* orthorhombic NbMoAs<sub>2</sub> [No. 44], (1,1) superlattice: mBEEF average DOS within approximately ±0.4 eV of the Fermi level 0.427 states/eV per atom
* cubic CuAl [No. 221]: DFT-r2SCAN average DOS within approximately ±0.4 eV of the Fermi level 0.296 states/eV per atom
* tetragonal La<sub>2</sub>Lu<sub>2</sub>Ge<sub>2</sub>O [No. 139]: DFT-r2SCAN average DOS within approximately ±0.4 eV of the Fermi level 0.685 states/eV per atom
* Ni4BC [P-3m1], 2 + 2 superlattice: DFT-HSE06 average DOS within approximately ±0.4 eV of the Fermi level 0.296 states/eV per atom
* orthorhombic Ti<sub>4</sub>PdCu [No. 65]: DFT (LDA) average DOS within approximately ±0.4 eV of the Fermi level 0.795 states/eV per atom
* MnS2 [P63/mmc]: optB88-vdW average DOS within approximately ±0.4 eV of the Fermi level 0.522 states/eV per atom, spin polarization ratio near the Fermi energy 70.34 %, largest atomic spin magnetic moment 1.198 μB; vs expt.: MnS2 (pyrite, Pa-3): ordered moment 5 μB (for Mn)
* TiMo [Pmma], 2 + 2 superlattice: DFT-PBEsol average DOS within approximately ±0.4 eV of the Fermi level 1.303 states/eV per atom
* YGe2 [I41/amd]: DFT-r2SCAN average DOS within approximately ±0.4 eV of the Fermi level 0.340 states/eV per atom
* Zn4Ga2MgAl [C2/m], 1 + 1 superlattice: r2SCAN+D4 average DOS within approximately ±0.4 eV of the Fermi level 0.281 states/eV per atom
* B2 MgLi [Pm-3m]: DFT-r2SCAN average DOS within approximately ±0.4 eV of the Fermi level 0.384 states/eV per atom
* orthorhombic ordered ZrSi<sub>0.5</sub>Ge<sub>1.5</sub> [No. 38]: DFT-HSE06 average DOS within approximately ±0.4 eV of the Fermi level 0.589 states/eV per atom
* trigonal HfZrCu<sub>2</sub>Ga<sub>2</sub> [No. 164], (1,1) superlattice: r2SCAN+SOC average DOS within approximately ±0.4 eV of the Fermi level 0.599 states/eV per atom
* tetragonal Nb<sub>2</sub>Fe [No. 139]: DFT-r2SCAN average DOS within approximately ±0.4 eV of the Fermi level 0.754 states/eV per atom, spin polarization ratio near the Fermi energy 23.68 %, G<sub>Hill</sub> 54.57 GPa, modulus of elasticity (Hill average) 148.0 GPa, elastic stiffness c11 254.3 GPa, elastic stiffness c12 125.0 GPa
* tetragonal LaVN<sub>2</sub> [No. 123]: HISS average DOS within approximately ±0.4 eV of the Fermi level 0.129 states/eV per atom
* hexagonal Ba<sub>2</sub>Co<sub>3</sub>Rh<sub>3</sub>Pb<sub>4</sub> [No. 191], (2,2) superlattice: DFT (LDA) average DOS within approximately ±0.4 eV of the Fermi level 0.999 states/eV per atom, spin polarization ratio near the Fermi energy -30.14 %, largest atomic spin magnetic moment 0.412 μB
* MnFeCo2Si2 [P21/c], 2 + 2 superlattice: optPBE-vdW average DOS within approximately ±0.4 eV of the Fermi level 0.773 states/eV per atom, spin polarization ratio near the Fermi energy -28.38 %, largest atomic spin magnetic moment 2.767 μB
* monoclinic AgCuAuInBi<sub>2</sub> [No. 6], (2,2) superlattice: DFT-r2SCAN average DOS within approximately ±0.4 eV of the Fermi level 0.359 states/eV per atom
* hexagonal Nb<sub>2</sub>Ta<sub>2</sub>AlGa [No. 187], (1,1) superlattice: MN12-SX average DOS within approximately ±0.4 eV of the Fermi level 0.529 states/eV per atom
* MgCdTe2 [P-6m2], 4 + 4 superlattice: DFT-r2SCAN average DOS within approximately ±0.4 eV of the Fermi level 0.135 states/eV per atom
* tetragonal CaMg<sub>2</sub>InO [No. 123]: WC average DOS within approximately ±0.4 eV of the Fermi level 0.317 states/eV per atom
* tetragonal CeIrSi [No. 109]: TM average DOS within approximately ±0.4 eV of the Fermi level 1.988 states/eV per atom
* tetragonal Hf<sub>2</sub>RhAu<sub>3</sub> [No. 99]: DFT-PBEsol average DOS within approximately ±0.4 eV of the Fermi level 0.442 states/eV per atom
* monoclinic VPdPt<sub>4</sub> [No. 12]: r2SCAN+SOC average DOS within approximately ±0.4 eV of the Fermi level 1.024 states/eV per atom
* cubic CdCoNiIn [No. 216]: DFT-PBEsol (remark: not the ground state) average DOS within approximately ±0.4 eV of the Fermi level 0.801 states/eV per atom, spin polarization ratio near the Fermi energy -22.71 %, largest atomic spin magnetic moment 0.605 μB
* monoclinic RhSiS [No. 14]: vdW-DF-C09 average DOS within approximately ±0.4 eV of the Fermi level 0.211 states/eV per atom
* trigonal TiNbCoNiCu<sub>2</sub> [No. 164], (2,2) superlattice: rev-vdW-DF2 average DOS within approximately ±0.4 eV of the Fermi level 0.906 states/eV per atom
* tetragonal AgCuAuI<sub>4</sub> [No. 82]: DFT-r2SCAN average DOS within approximately ±0.4 eV of the Fermi level 0.713 states/eV per atom
* orthorhombic Ag<sub>2</sub>In [No. 63]: DFT-r2SCAN average DOS within approximately ±0.4 eV of the Fermi level 0.264 states/eV per atom
* tetragonal Ta<sub>2</sub>WMn [No. 123]: DFT (LDA) average DOS within approximately ±0.4 eV of the Fermi level 0.601 states/eV per atom
* Y2CdAg [Fm-3m]: DFT-HSE06 average DOS within approximately ±0.4 eV of the Fermi level 0.599 states/eV per atom
* Ti3MoCu2 [P4/mmm]: DFT-HSE06 average DOS within approximately ±0.4 eV of the Fermi level 0.832 states/eV per atom
* orthorhombic CrN (chromium nitride) [No. 62]: DFT (LDA) average DOS within approximately ±0.4 eV of the Fermi level 0.671 states/eV per atom